DFT results

According to PBEsol, F at the Σ5 (310)[001] symmetric tilt grain boundary in bcc Mo (1.27 solute atoms per nm²) (remark: the same calculation in r2SCAN missed its lab check) has an E<sub>seg</sub> at the most stable site (reference: most stable site in bulk Mo, negative = bound) of -2.30 eV.